Simulation summary

HSE06 hybrid DFT predicts that free-standing InSe monolayer with an Cr adatom (remark: such sites, shapes and spins missed their lab check) has a height of the Cr atom above the sheet's outer atomic plane (charge +1) of 1.33 Å, a Bader charge of the Cr atom (charge +1) of 0.78 e, a net spin moment (charge 0) of 4 μB, a distance from the Cr atom to its nearest neighbour, Se (charge 0) of 2.46 Å, a height of the Cr atom above the sheet's outer atomic plane (charge 0) of 0.56 Å and a Bader charge of the Cr atom (charge 0) of 0.79 e.